Calculated properties

FePt2Hg (space group P4/mmm, No. 123) / SOGGA / enthalpy of formation -0.12 eV atom⁻¹
Sn4GeTe5 (space group I4, No. 79) / DFT (r2SCAN) / enthalpy of formation -0.21 eV atom⁻¹
LiAg2BiCl6 (space group R3) / DFT-PBEsol / enthalpy of formation -0.95 eV atom⁻¹
zinc orthogermanate (Zn2GeO4) (space group I-42m, No. 121) / rSCAN (remark: doubtful: it includes the strain energy of another functional's geometry) / enthalpy of formation -1.72 eV atom⁻¹
VAlC2 (space group P3m1, No. 156) / LAK / enthalpy of formation -0.02 eV atom⁻¹
TaWMo2P4 (space group Amm2, No. 38) / hybrid DFT (HSE06) (remark: doubtful: it includes the strain energy of another functional's geometry) / enthalpy of formation -0.76 eV atom⁻¹
CaLa2Hg3 (space group P4/mmm, No. 123) / DFT (LDA) / enthalpy of formation -0.62 eV atom⁻¹
LiNaMoSe4 (space group I-4, No. 82) / DFT-PBEsol / enthalpy of formation -0.54 eV atom⁻¹
Al3NP2 (space group P63mc, No. 186) / DFT-PBEsol / enthalpy of formation -0.60 eV atom⁻¹
Ag2SbTe (space group P-6m2, No. 187) / r2SCAN+SOC / enthalpy of formation 0.07 eV atom⁻¹
AgAuSn4 (space group P4/mmm, No. 123) / r2SCAN+SOC / enthalpy of formation 0.05 eV atom⁻¹
MgPd3Cu2 (space group P-3m1, No. 164) / DFT-PBEsol / enthalpy of formation -0.36 eV atom⁻¹
V3PtN (space group Pm-3m, No. 221) / rVV10 / enthalpy of formation -0.78 eV atom⁻¹
TiMo2AlC2 (space group P63/mmc, No. 194) / DFT (LDA) (remark: doubtful: it includes the strain energy of another functional's geometry) / enthalpy of formation -0.54 eV atom⁻¹
KMg4Sb3 (space group R-3m, No. 166) / r2SCAN+D4 / enthalpy of formation -0.59 eV atom⁻¹
AgAu2Cu9 (space group P-3m1, No. 164) / optPBE-vdW / enthalpy of formation 0.00 eV atom⁻¹
Rb2ThCl4IBr (space group Cm, No. 8) / r2SCAN+rVV10+SOC / enthalpy of formation -2.34 eV atom⁻¹
MgHgO2 (space group R-3m, No. 166) / vdW-DF-C09 / enthalpy of formation -1.75 eV atom⁻¹
CaLaNi2As2 (space group P-3m1) / PET-OMat-S (machine-learned potential) / enthalpy of formation -0.95 eV atom⁻¹
Rh3NiAl4 (space group P4/mmm, No. 123) / WC / enthalpy of formation -0.96 eV atom⁻¹
chromous sulfide (CrS) (space group P63/mmc, No. 194) / MACE-MPA-0 (machine-learned potential) (remark: not the ground state) / enthalpy of formation -0.47 eV atom⁻¹; vs observed: CrS (α): formation enthalpy = -155.65 kJ/mol, or -0.80658 eV/atom (298 K)
La2Mn2O3S2 (space group I4/mmm, No. 139) / hybrid DFT (HSE06) / enthalpy of formation -2.53 eV atom⁻¹
Ca4TaNbAs6 (space group C2, No. 5) / hybrid DFT (HSE06) (remark: doubtful: it includes the strain energy of another functional's geometry) / enthalpy of formation -0.85 eV atom⁻¹
Mg2YAg3 (space group P4/mmm, No. 123) / DFT (r2SCAN) / enthalpy of formation -0.23 eV atom⁻¹
Cd4SnS3Se2 (space group Imm2) / PET-OMAD-S (machine-learned potential) / enthalpy of formation -0.50 eV atom⁻¹
bismuth orthoniobate (BiNbO4) (space group C2/c, No. 15) / SevenNet-0 (machine-learned potential) / enthalpy of formation -2.09 eV atom⁻¹
CaLaGa4 (space group Imm2) / DFT (r2SCAN) / enthalpy of formation -0.63 eV atom⁻¹
Hf4CN3 (space group P4/mmm) / mBEEF / enthalpy of formation -1.67 eV atom⁻¹
Ba2CaSnSe3S (space group Pm, No. 6) / DFT-PBEsol / enthalpy of formation -1.64 eV atom⁻¹
Pt4Se3S5 (space group P3m1, No. 156) / HSE06+D3(BJ) (remark: doubtful: it relaxed to a cell whose proportions differ from the given one's by over 8%) / enthalpy of formation -0.51 eV atom⁻¹
BaSr3C8 (space group C2, No. 5) / DFT (r2SCAN) / enthalpy of formation -0.20 eV atom⁻¹
In2Al3P2Sb3 (space group R3m) / DFT-PBEsol / enthalpy of formation -0.15 eV atom⁻¹